AuPtCa2 in Amm2 | hybrid DFT (HSE06) | calculated E_g: 0.00 eV
NbPtAu in Cmcm | PBEsol+DMFT | largest screened d-shell local moment in the paramagnetic phase: 0.126 μB | maximum instantaneous local moment of a d shell: 1.739 μB | quasiparticle mass renormalisation: 1.075
(010)-oriented PtLi2O3 surface in C2/m, 13.5 Å film | DFT (r2SCAN) | surface energy per unit area: 3.06 J/m²
Magnéli phase Ti6O11, fluorine-for-oxygen substitution (site 1 of 11), 1 in 22 | DFT (r2SCAN) | a: 5.586 Å | unit-cell edge length b: 7.165 Å | cell parameter along the c axis: 9.707 Å | ⟨d_NN⟩ (dopant site, 4-fold coordination): 2.210 Å | relative change in mean atomic volume: 0.930 %
rock-salt InAs in Fm-3m, molybdenum-for-indium substitution, 1 in 16 | r²SCAN+rVV10 (remark: doubtful) | mean density of states in a window of roughly ±0.4 eV centred on E_F: 0.416 states/eV per atom
(101)-oriented MnSrSb2 surface in P4/nmm, 8.1 Å film | DFT-PBEsol (remark: not the ground state) | calculated E_g: 0.00 eV
La2Mg6Ge3, (10-10) film, about 7 Å thick (on the ordered crystal's own axes) | optB86b-vdW | mean density of states in a window of roughly ±0.2 eV centred on E_F: 0.382 states/eV per atom
CuAgBaS2 in Cmme | DFT (LDA) | calculated E_g: 0.85 eV
YZnPS, As substituting for S in a sheet, 1 in 8 | DFT (r2SCAN) | total magnetization of the cell: 1 μB | max. atomic spin moment m_s: 0.480 μB
Bi2Ag2O2SSe in P4mm, tellurium-for-selenium substitution, 1 in 4 | PET-OMat-S (machine-learned potential) (remark: doubtful: it includes the strain energy of another functional's geometry) | ΔE_sub: 0.35 eV
Pd2FeSe2 in Ibam | DFT-PBEsol | mean density of states in a window of roughly ±0.4 eV centred on E_F: 0.548 states/eV per atom | spin polarisation near the Fermi level: -3.05 %
(001)-oriented In4IrCa surface in Pmma, 7.4 Å film | DFT-PBEsol | work function: 3.53 eV
RbCrSe2 in R-3m, (11-20) surface, 7.6 Å film | r²SCAN+rVV10 | calculated E_g: 0.44 eV
Hf3PTe3 in P21/m | DFT-PBEsol | Debye temperature derived from elastic moduli: 250.7 K
CdTi2C in P63/mmc | SOGGA | mean density of states in a window of roughly ±0.4 eV centred on E_F: 0.687 states/eV per atom
MgTiCu4In2 in P4/mmm, Pd substituting for Cu, 1 in 16 | GAM (remark: doubtful: it includes the strain energy of another functional's geometry) | ΔE_sub: -1.03 eV